DFT results

Q: What does HSE06 give for Si on an outer site of N in free-standing monolayer MoSi2N4 (remark: depends on the cell's size; not checked against measurements)?
A: The formation energy when neutral (from diamond-structure Si and N2 gas) is 5.73 eV.

Q: What does HSE06 give for Nb_W point defect in suspended monolayer 2H-WSe2 (remark: depends on the cell's size; a lower bound, as the guest's own compounds aren't counted; not checked against measurements)?
A: The E_form of the neutral defect, W-rich, Nb reference: bcc bulk is -0.88 eV and the E_form of the neutral defect, Se-rich, Nb reference: bcc bulk is -2.82 eV.

Q: What does HSE06 give for substitutional defect Bi_Se in an unsupported InSe sheet one monolayer thick (remark: a lower bound, as the guest's own compounds aren't counted; not checked against measurements)?
A: The E_f(q = 0), In-rich, μ_Bi = μ(solid Bi) is 1.15 eV and the E_f(q = 0), Se-rich, μ_Bi = μ(solid Bi) is 2.44 eV.

Q: What does r2SCAN+rVV10 give for Fe_S point defect in suspended monolayer 2H-WS2 (remark: not checked against measurements)?
A: The E_form (neutral, ref. bcc Fe and α-S) is 4.36 eV.

Q: What does HSE06 give for Bi on Te's site in free-standing monolayer 2H-MoTe2 (remark: a lower bound, as the guest's own compounds aren't counted; not checked against measurements)?
A: The E_f(q = 0), Mo-rich, μ_Bi = μ(solid Bi) is 1.09 eV and the E_f(q = 0), Te-rich, μ_Bi = μ(solid Bi) is 1.59 eV.

Q: What does rev-vdW-DF2 give for an adatom of Cu on free-standing monolayer h-BN (remark: not checked against measurements)?
A: The neutral defect formation energy referenced to fcc Cu is 3.23 eV.

Q: What does rev-vdW-DF2 give for Ni_Mo point defect in suspended monolayer 2H-MoSe2 (remark: not checked against measurements)?
A: The charge-neutral formation energy from face-centered cubic nickel and body-centered cubic molybdenum is 3.72 eV.

Q: What does rev-vdW-DF2 give for substitutional defect Ge_S in an unsupported 1T-HfS2 sheet one monolayer thick (remark: a lower bound, as the guest's own compounds aren't counted; not checked against measurements)?
A: The neutral defect formation energy (Hf-rich, Ge from diamond-structure Ge) is 2.00 eV and the neutral defect formation energy (S-rich, Ge from diamond-structure Ge) is 4.36 eV.